formula & symmetry & case & theory & remark & result & experimental value \\
\hline
(110) Ag$_4$Au$_5$Ge surface & P4/mmm, No. 123 & 8.2 Å film & HSE06 hybrid DFT & - & work function 4.5 eV & - \\
ordered SrAu$_2$In$_{0.5}$Ga$_{1.5}$ & P-4m2, No. 115 & - & mBEEF & - & density of states within about 0.4 eV of the Fermi level 0.418 states/eV per atom & - \\
AlB2-type HfB2 & P6/mmm & Ti substituting for Hf, 1 in 8 & r2SCAN+SOC & - & density of states within about 0.4 eV of the Fermi level 0.105 states/eV per atom & - \\
VMo$_2$WTe$_8$ & Pmm2, No. 25 & substitutional P on the Te site (P$_{\mathrm{Te}}$) (site 3 of 4), 1 in 16 & rVV10 & - & density of states within about 0.4 eV of the Fermi level 0.414 states/eV per atom; spin polarisation near the Fermi level -2.65 %; net spin moment of the cell 0.827 μB; largest spin moment on one atom 0.517 μB & - \\
Rh$_6$WMg & P4/mmm, No. 123 & substitutional Mo on the W site (Mo$_{\mathrm{W}}$), 1 in 4 & HSE06 hybrid DFT & - & density of states within about 0.4 eV of the Fermi level 0.516 states/eV per atom & - \\
(010) Y$_6$AsSe$_5$ surface & C2/m, No. 12 & 18.1 Å film & r2SCAN+SOC & doubtful: it includes the strain energy of another functional's geometry & surface energy 0.9 J/m2 & - \\
(100) ordered Cd$_{0.6}$Zn$_{0.4}$Te surface & I-4m2, No. 119 & 8.9 Å film & HISS & - & electron affinity 3.4 eV & - \\
InAl4PAs4 & Cm & Se substituting for P, 1 in 5 & HSE06 hybrid DFT & - & computed widest gap near the Fermi level 1.942 eV; computed gap between filled and empty levels 0.000 eV & - \\
(10-10) Sn$_7$In$_2$ surface & P-31m, No. 162 & 4.9 Å film & HSE06 hybrid DFT & doubtful: the cells may differ in a second way, such as a distortion that only some of them made, so their differences needn't come from the stated change & work function 4.1 eV & - \\
Al2Se3 & Imm2 & - & HSE06 hybrid DFT & - & computed band gap 2.5 eV & Al2Se3 (α): band gap 3.1 eV \\
(110) CuFe$_2$Hf$_3$ surface & P4/mmm, No. 123 & 4.4 Å film & HSE06 hybrid DFT & - & work function 3.8 eV & - \\
ZrHfPd2 & Cmmm & - & r2SCAN meta-GGA & - & bulk modulus 146 GPa & - \\
HgAgNb$_3$ & Fmm2, No. 42 & - & PET-MAD-S 1.6 (machine-learned potential) & - & elastic Debye temperature 245.1 K & - \\
(010) GaNiAg$_2$F$_8$ surface & Cmmm, No. 65 & 3.7 Å film & r2SCAN+rVV10 & - & work function 7.4 eV & - \\
4H-Ag & P63/mmc & Ga substituting for Ag (site 2 of 2), 25% Ga & r2SCAN meta-GGA & - & density of states within about 0.4 eV of the Fermi level 0.241 states/eV per atom & - \\
Mn2Ga2Sn & P-3m1 & (0001) surface, 9.9 Å film & DFT (PBEsol) & - & surface energy 1.7 J/m2 & - \\
Zn$_9$Zr$_2$Y & C2/m, No. 12 & substitutional Na on the Zr site (Na$_{\mathrm{Zr}}$), 1 in 6 & r2SCAN+SOC & doubtful: it includes the strain energy of another functional's geometry & substitution energy 1.3 eV & - \\
SiN2 & Pa-3 & B substituting for N, 1 in 16 & AM05 & doubtful: the moment doesn't fit the electron count, so bands are partly filled on this k-mesh & net spin moment of the cell 1.836 μB; largest spin moment on one atom 0.206 μB & - \\
La4PdNi & P4/mcc & - & DFT (PBEsol) & - & energy of formation -0.3 eV/atom & - \\
CeRuAsO & P4/nmm & (100) surface, 4.1 Å film & r2SCAN meta-GGA & - & density of states within about 0.2 eV of the Fermi level 0.706 states/eV per atom; spin polarisation near the Fermi level 33.97 %; largest spin moment on one atom 0.618 μB & - \\
(110) Ag$_3$IrY$_4$ surface & P4/mmm, No. 123 & 7.4 Å film & PET-OMat-S (machine-learned potential) & - & surface energy 0.9 J/m2 & - \\
(010) cotunnite hafnia surface & - & 6.6 Å film & HISS+SOC & - & computed band gap 7.4 eV & bulk HfO2 (phase not stated): band gap 5.8 eV \\
Al2B2N3As & Cm & (010) surface, 6.6 Å film & BLYP & doubtful: it includes the strain energy of another functional's geometry & surface energy 0.6 J/m2 & - \\
L12 Fe$_3$Ge & - & substitutional Cu on the Ge site (Cu$_{\mathrm{Ge}}$), 1 in 8 & PBEsol+DMFT & - & largest lasting moment of a d shell in the paramagnet 1.790 μB; largest instantaneous moment of a d shell 2.331 μB & - \\